Computed values

r2SCAN meta-GGA gives Ir2 Si1 (space group Pnma) (remark: without LO-TO splitting) a highest phonon wavenumber at q = 0 (without LO–TO splitting) of 371 cm⁻¹.
HSE06+SOC predicts that conduction electrons in Ag2 Hg1 S2 Se2 Sn1 (space group C2) has a thermoelectric power at 900 K and a carrier density of 1e+18 cm⁻³ of -346 μV/K, a thermoelectric power at 900 K and a carrier density of 1e+19 cm⁻³ of -188 μV/K and a thermoelectric power at 900 K and a carrier density of 1e+20 cm⁻³ of -71 μV/K.
r2SCAN+SOC predicts that conduction electrons in Mg1 N4 Ta2 (space group Cmcm) (remark: The undoped crystal's own electrons and holes change the coefficient by 10 μV/K or more up to 10¹⁸ per cm³ at 900 K, and the second set's often at heavier doping and lower temperature too. Those values hang on the gap, and on giving electrons and holes the same relaxation time. r2SCAN usually makes a gap too narrow. HSE06 gives these bands a gap of 1.29 eV) has a thermoelectric power at 900 K and a carrier density of 1e+18 cm⁻³ of -360 μV/K, a thermoelectric power at 900 K and a carrier density of 1e+19 cm⁻³ of -428 μV/K, a thermoelectric power at 900 K and a carrier density of 1e+20 cm⁻³ of -242 μV/K and a thermoelectric power at 900 K and a carrier density of 1e+21 cm⁻³ of -91 μV/K.
r2SCAN+U predicts that Mg2MnHfO6 (space group R3) has an rms atomic displacement of magnesium per Cartesian direction at 298 K of 0.070 angstrom, an rms atomic displacement of manganese per Cartesian direction at 298 K of 0.051 angstrom, an rms atomic displacement of hafnium per Cartesian direction at 298 K of 0.055 angstrom and an rms atomic displacement of oxygen per Cartesian direction at 298 K of 0.068 angstrom.
HSE06 hybrid DFT predicts that inverse spinel Mg2SnO4 (space group Imma) has a clamped-ion dielectric permittivity ε(∞) of 3.15, a RI of 1.77, an optical anisotropy Δn of 0.094, a below-bandgap Fresnel reflectance of 0.078 and a clamped-ion polarisability of 8.04 Å³ per formula unit.
r2SCAN+U gives Cr1 Mn1 O12 P3 Ti1 (space group R3c) (evaluated at temperature T = 600 K) an a-axis κph within one 100 nm crystallite of 1.9 W/(m·K), an intragranular κ_lat along the b axis (grain size 100 nm) of 1.9 W/(m·K) and a lattice contribution to the thermal conductivity along c within one grain of size 100 nm of 1.7 W/(m·K).
r2SCAN meta-GGA gives Cu1 In1 O8 W2 (space group C2/c) (evaluated at temperature T = 600 K) a median vg (heat carriers, lowest-κ direction) of 1.8 km s⁻¹ and a median relaxation time τ of the heat carriers in the most thermally resistive direction of 4.7 ps.
r2SCAN meta-GGA predicts that S2 Zr1 (space group P21/m) (evaluated at temperature T = 300 K) has an a-axis lattice thermal conductivity of 6.5 W/(m·K), a phonon thermal conductivity along b of 11 W/(m·K) and a lattice thermal conductivity along [001] of 11 W/(m·K). Experiment gives S2 Zr1 (P-3m1) a thermal conductivity of 2.22 W/(m K).